First-principles data

P_{i} in 3C-SiC (charge +5, no free-carrier scattering) was studied in PBEsol (partly with r²SCAN force constants) + T-matrix and Boltzmann transport (remark: the same calculation in r2SCAN missed its lab check on dopants that give free carriers; the defect's scattering is probably a little low; may not be converged in the phonon mesh), where its threshold defect concentration (10% decrease in lattice thermal conductivity κ_lat, 300 K) equals 1.7e+18 cm⁻³ and its threshold defect concentration (50% decrease in lattice thermal conductivity κ_lat, 300 K) equals 3.2e+19 cm⁻³.
the reaction FeO(OH)(g) + e⁻ → Fe(OH)⁻(g) + O(g) was studied in PBE0-D3(BJ)//ωB97X-D3(BJ) (remark: not checked against measurements; a ground state's spin is unsure), where its thermodynamic threshold energy at 0 K equals 3.29 eV.
Mo–C6H6 bond cleavage in adsorbed Mo(C6H6), giving Mo* + C6H6*, on Mo(321) was studied in RPBE//rev-vdW-DF2 (remark: the barrier may be far too high, as the path may not begin at the reactant's lowest pose; DFT didn't follow the whole path), where its forward barrier Ea,fwd, referenced to the adsorbed reactant equals 0.90 eV.
the gas-phase electron-impact dissociative ionization SO2Br + e⁻ → O⁺ + SOBr + 2e⁻ was studied in ωB97M-V//ωB97X-D3(BJ) (remark: not checked against measurements), where its thermodynamic threshold energy at 0 K equals 17.48 eV.
Mg migration by the vacancy mechanism in CoSi2 (Fm-3m) (on Si's site, paired with a vacancy of Si) was studied in r2SCAN meta-GGA (remark: this method missed its lab check; an upper bound), where its diffusion activation energy at constant vacancy concentration equals 1.60 eV.
An O atom (bonded to 1 In and 3 Ga; 2.81 Å from the defect) at interstitial H (charge -1; as H on metal; nearest metals Ga at 1.5 Å, In at 1.9 Å, In at 3.1 Å, Ga at 3.2 Å and Ga at 3.2 Å) in amorphous In-Ga-O with In:Ga = 1:1 was studied in LAK on r²SCAN geometries (remark: such values missed their lab check; a learned potential made the glass; usually not the lowest form at this charge), where its ¹⁷O C_Q equals -2.60 MHz.
Ni migration by the vacancy mechanism in TiAlN2 (I41/amd) (an ordered alloy, on N's site, paired with a vacancy of N) was studied in PBEsol on r²SCAN geometries (remark: the same calculation in r2SCAN missed its lab check), where its diffusion activation energy at constant vacancy concentration equals 2.60 eV.
the Zn + Au system (two neutral atoms in free space) (lowest electronic state found, relative to the separate atoms) was studied in scalar-relativistic ωB97M-V (remark: not checked against measurements), where its energy relative to the separated atoms at R = 0.35 Å equals 8247.7 eV, its energy relative to the separated atoms at R = 0.4 Å equals 5627.7 eV, its energy relative to the separated atoms at R = 0.45 Å equals 3971.6 eV, its energy relative to the separated atoms at R = 0.5 Å equals 2856.0 eV, its energy relative to the separated atoms at R = 0.6 Å equals 1500.7 eV and its energy relative to the separated atoms at R = 0.7 Å equals 828.3 eV.
Within DFT-LDA, anatase TiO2:Nd,H (1 Nd replacing Ti, 1 interstitial H, 8-formula-unit cell) (lowest arrangement found, stress-free) (remark: the same calculation in r2SCAN+rVV10 missed its lab check; the rutile cell is partly reconstructed; these methods wrongly put other TiO2 phases below rutile) is found to have an energy with the rutile phase taken as zero of -57.4 meV per formula unit.
An In atom (with a share of the trapped electrons; neighbours O at 2.11, 2.17 and 2.30 Å; nearest metal In at 2.82 Å; 3.38 Å from the defect) at interstitial H (charge -1; as a hydroxyl; nearest metals Zn at 2.2 Å, In at 2.5 Å, In at 2.7 Å, Ga at 3.3 Å and Ga at 3.3 Å) in amorphous phase of In-Ga-Zn-O with 3:1:2 cation stoichiometry was studied in r2SCAN meta-GGA (remark: a learned potential made the glass; the structure isn't a minimum in HSE06; it may ionize in a larger cell; metals trap two of the electrons, and in HSE06 such forms are almost never as stable as charge +1; includes a lasting rearrangement of the glass), where its s-electron gain inside the atomic sphere vs. the same atom with no defect equals 0.20.
TiO2 crystallized in the anatase phase ((100) film at -0.5% biaxial strain, space group Imma, the ideal anatase cell's axes) was studied in DFT (PBEsol) (remark: the same calculation in PBEsol on the r2SCAN+rVV10 structure missed its lab check), where its ε∞,aa equals 6.81, its ε∞ (E ∥ b) equals 6.92 and its cc component of the high-frequency dielectric tensor ε∞ equals 6.27.
adsorbed O2 on the Si0.5Ge0.5(100)-2×1 surface with singly H-terminated dimers (one H per dimer atom) (coverage 0.82 per nm², reacted: 2 of its O on 1 Si, inserted into a surface bond, and in the surface 1 Si-Si bond opened) was studied in RPBE-D3//r²SCAN+rVV10 (remark: not checked against measurements; one random arrangement of the alloy; other products may be lower), where its ΔE_ads, reactive, from the gas phase (exothermic < 0) equals -1.64 eV.
Within PBE0-D3(BJ)//ωB97X-D3(BJ), the gas-phase electron-impact dissociative ionization ZrOCl2 + e⁻ → O⁺ + ZrCl2 + 2e⁻ (remark: not checked against measurements) is found to have a thermodynamic threshold energy at 0 K of 21.20 eV.
Within rev-vdW-DF2//r²SCAN+rVV10, the etch step (*Cl)2(*N)AlCl → the surface without it + AlCl3(g) (AlCl3 leaving; once the site has reacted with 3 Cl2) on clean AlN(10-10) (0.93 nm² cell) (remark: not checked against measurements; no saddle was found) is found to have an activation energy of 2.43 eV.
[HfCl(H2O)7]³⁺ in aqueous solution (dodecahedral, singlet) was studied in B3LYP-D4/C-PCM with no outer waters, where its d(Hf–Cl) equals 2.479 angstrom, its distance from Hf to the nearest coordinated water oxygen equals 2.208 angstrom and its longest Hf–OH2 bond length equals 2.282 angstrom.
Within ωB97M-V//r²SCAN+rVV10, SiH2(NHtBu)2 adsorbed on β-Si3N4(0001) with 6.0 OH and 6.0 NH per nm² (coverage 0.67 per nm², intact) (remark: not checked against measurements; the surface is metastable, as it has a lower form) is found to have an E_slab+ads − E_slab − E_ads,free of -0.95 eV.
Within transition-state theory on RPBE with PBEsol's prefactor, a Pd monomer on Pt(110) (remark: the same calculation in r2SCAN+rVV10 missed its lab check on barriers; the prefactor is assumed, and may be tenfold off) is found to have an exchange frequency per pathway with a surface atom at 25 °C of 0.061 s⁻¹, an exchange frequency per pathway with a surface atom at 100 °C of 33 s⁻¹, an exchange frequency per pathway with a surface atom at 250 °C of 44000 s⁻¹ and an exchange frequency per pathway with a surface atom at 400 °C of 2.3e+06 s⁻¹.
the K + Ga system (two neutral atoms in free space) (lowest electronic state found, relative to the separate atoms) was studied in scalar-relativistic ωB97M-V (remark: not checked against measurements), where its energy relative to the separated atoms at R = 1.8 Å equals 5.412 eV, its energy relative to the separated atoms at R = 2 Å equals 2.764 eV, its energy relative to the separated atoms at R = 2.2 Å equals 1.302 eV, its energy relative to the separated atoms at R = 2.4 Å equals 0.508 eV, its energy relative to the separated atoms at R = 2.6 Å equals 0.116 eV and its energy relative to the separated atoms at R = 2.8 Å equals -0.211 eV.
An O atom (of a hydroxyl; neighbours Zn at 2.02 Å (which has 4 O), Zn at 2.12 Å (4 O), In at 2.15 Å (5 O); H at 0.978 Å; 0.98 Å from the defect) at interstitial H (charge +1; as a hydroxyl; nearest metals Zn at 2.3 Å, Zn at 2.4 Å, In at 2.6 Å, Zn at 2.7 Å and Ga at 2.9 Å) in amorphous InGaZnO4 of low density (4.75 g/cm³) was studied in r²SCAN ΔSCF (remark: a learned potential made the glass; without the cell's charged background, about 0.2 eV higher per unit of positive charge), where its O 1s core-level binding energy shift relative to the O average in the defect-free film equals 1.75 eV.
Within optB88-vdW//r²SCAN+rVV10, the reaction WCl5 → WCl4* + Cl* at a full inhibitor layer of acetic acid (bound by AcOH → C2H3O2* + ½ H2; 7.4 per nm²), less one molecule per cell, on bare W(110) surface (1.48 nm² cell) (remark: not checked against measurements; the adsorbed precursor is ionized, so this holds only at about one per cell; the inhibitors move aside, over an unknown barrier) is found to have an Ea from the adsorbed state of 2.06 eV.
An N atom (in C4H12NSi; bonded to H, C and Si, and to Hf of the surface) of reacted SiH2(NHtBu)2 (split into C4H12NSi (on Hf and O) and C4H10N (on Hf)) on clean monoclinic HfO2(-111) surface (coverage 0.76 per nm²) was studied in r²SCAN on r²SCAN+rVV10 geometries (remark: other products may be lower), where its Bader atomic charge q(N) in the electronic ground state equals -1.56 e, its q_Bader(N) with the core hole (hole charge included) equals -1.38 e and its gain in QTAIM electron population of the adsorbate due to the core hole (exaggerates the charge transfer) equals 0.18.
A Zn atom (neighbours O at 1.90 and 1.93 Å; nearest metal Zn at 2.69 Å; 2.02 Å from the defect) at an O vacancy (charge +1; the missing O was bonded to 1 In and 4 Zn; nearest metals Zn at 2.0 Å, Zn at 2.0 Å, Zn at 2.0 Å, In at 2.5 Å and Zn at 2.7 Å) in amorphous In-Zn oxide (In:Zn = 1:5) was studied in r2SCAN meta-GGA (remark: not checked against measurements; a learned potential made the glass; it may ionize in a larger cell; the isotropic part lacks core polarization; this form is never the stable one in HSE06), where its A_iso(⁶⁷Zn) equals 129 MHz, its ⁶⁷Zn hyperfine coupling Axx (smallest-magnitude principal value) equals 121 MHz, its zinc-67 principal hyperfine parameter A of intermediate magnitude equals 126 MHz and its ⁶⁷Zn hyperfine coupling Azz (largest-magnitude principal value) equals 138 MHz.
One H2 molecule in non-crystalline GeS2 was studied in rev-vdW-DF2 on r²SCAN+rVV10 geometries (remark: not checked against measurements; a learned potential made the glass; in some cells the top is approximate, as no saddle converged, or one of the path's saddles is unconfirmed, so the barrier may be too low), where its activation energy for permeation, from the gas phase to the top of the easiest path through the glass (median of 5 cells) equals 0.18 eV and its median migration energy Em of 5 model cells (deepest site to the peak of the lowest-barrier path across the glass) equals 0.27 eV.
Within PBEsol ΔSCF on r²SCAN+rVV10 geometries, an N atom (bonded to 2 C and Si, and to Si of the surface) of intact adsorbed SiMe3(NMe2) on fluorine-terminated (101) surface of α-cristobalite SiO2 with 4.9 F atoms/nm² (coverage 0.61 per nm²) (remark: its lab check passed, but had no case like this) is found to have a N 1s binding energy (referenced to the vacuum level of the adsorbate-free surface, calibrated to one measured line) of 405.90 eV.